Task: estimate the DFT-HSE06 result for interstitial Au in 2H-MoSe2 in P63/mmc (remark: a lower state may be missing; spin-orbit coupling matters here, and is left out; less sure for a partly filled d or f shell; this method missed its lab check).
Answer: (+1/-1) transition level above the valence band 1.16 eV and (+1/-1) transition level below the conduction band 0.25 eV

Q: What does ωB97X-D3(BJ) give for the product complex of the gas-phase protolysis Ru(Me-amd)2(CO)2 + CH3CH(CH3)OH → Ru(CH3CH(CH3)O)(Me-amd)(CO)2 + HMe-amd (singlet; HMe-amd: N,N'-dimethylacetamidine, Me-amd: N,N'-dimethylacetamidinate)?
A: The interatomic distance R(Ru-N) for the bond cleaved during the reaction is 2.15 angstrom, the Ru–N Mayer BO (bond cleaved in the reaction) is 0.43, the interatomic distance R(H-O) for the bond cleaved during the reaction is 1.57 angstrom, the H–O Mayer BO (bond cleaved in the reaction) is 0.19, the Ru-O bond distance (bond that forms during the reaction) is 2.09 angstrom and the Ru–O Mayer BO (bond made in the reaction) is 0.53.

Task: estimate the rev-vdW-DF2//r2SCAN+rVV10 result for the reaction O-H* + O-SiHMe2* → (O)2SiMe2* + H2 (later ligand exchange; following O-H* + SiH2Me2 → O-SiHMe2* + H2; the grafted Si is bonded to one O of the surface) on amorphous SiO2 with 4.1 OH per nm² (1.45 nm² cell) (remark: r2SCAN+rVV10 missed its lab check on barriers; one patch of a glass that a learned potential made).
Answer: reaction barrier 1.55 eV and reverse reaction barrier relative to the adsorbed product state 2.17 eV

Q: What does DFT-r2SCAN give for an In atom (bonded to 6 O at 2.12 to 2.34 Å) in amorphous In₂O₃ (no defects, quench #7) (remark: such values missed their lab check, which had only other elements; a learned potential made the glass)?
A: The ¹¹⁵In quadrupolar coupling constant C_Q is 151 MHz and the asymmetry ηQ of the quadrupole coupling tensor is 0.27.